DFT results

When Al impurity at the hcp Ru (10-11)[1-210] symmetric tilt GB (Ru-site substitution, solute areal density 2.53 nm⁻²) is calculated with r2SCAN + Landauer transport (remark: this method missed its lab check on pure metals' clean boundaries; may not be converged), the specific resistance added to the clean boundary's is 0.281 fΩ m², the specific resistance is 0.565 fΩ m², the mean electron reflection probability is 47.9 % and the Landauer conductance per area is 0.8466 ×10¹⁵ S/m².

We ran LAK + Landauer transport on Cl solute at the 52.2° asymmetric (3 -4 0)/(2 -11 10) boundary, Σ75, in FCC Cu (lowest-energy solute arrangement identified, 2.09 per nm²) (remark: the same calculation in r2SCAN missed its lab check on pure metals' clean boundaries; the solute changed the boundary's structure) and found that its specific resistance added to the clean boundary's is 0.24 fΩ m², its specific resistance is 0.441 fΩ m², its mean electron reflection probability is 34.0 % and its Landauer conductance per area is 0.7699 ×10¹⁵ S/m².

We ran PBEsol + Landauer transport on S at a symmetric tilt GB (Σ11, GB plane (332), rotation axis [1-10]) in Mo (bcc) (interstitial, 1.07 solute atoms/nm²) (remark: the same calculation in r2SCAN missed its lab check on pure metals' clean boundaries; may not be converged) and found that its specific resistance added to the clean boundary's is -0.011 fΩ m², its specific resistance is 0.874 fΩ m², its mean electron reflection probability is 52.2 % and its Landauer conductance per area is 0.5966 ×10¹⁵ S/m².

When Si substituting for Ni at the Σ3 (112)[1-10] symmetric tilt grain boundary in CsCl-type NiAl (areal solute density 4.98 atoms/nm²) is calculated with r2SCAN + Landauer transport (remark: this method missed its lab check on pure metals' clean boundaries; the solute changed the boundary's structure; may not be converged), the specific resistance added to the clean boundary's is 0.527 fΩ m², the specific resistance is 0.817 fΩ m², the mean electron reflection probability is 46.1 % and the Landauer conductance per area is 0.5644 ×10¹⁵ S/m².

When S segregated at the fcc Rh Σ5 (210)[001] symmetric tilt GB (interstitial, 3.1 solute atoms/nm²) is calculated with r2SCAN + Landauer transport (remark: this method missed its lab check on pure metals' clean boundaries; the solute changed the boundary's structure; may not be converged), the specific resistance added to the clean boundary's is 0.132 fΩ m², the specific resistance is 0.441 fΩ m², the mean electron reflection probability is 50.9 % and the Landauer conductance per area is 1.155 ×10¹⁵ S/m².

When an F interstitial at the Σ3 (111)[1-10] symmetric tilt grain boundary of CsCl-type RuAl (areal solute density 3.24 atoms/nm²) is calculated with LAK + Landauer transport (remark: the same calculation in r2SCAN missed its lab check on pure metals' clean boundaries; may not be converged), the specific resistance added to the clean boundary's is -0.12 fΩ m², the specific resistance is 1.40 fΩ m², the mean electron reflection probability is 66.1 % and the Landauer conductance per area is 0.4706 ×10¹⁵ S/m².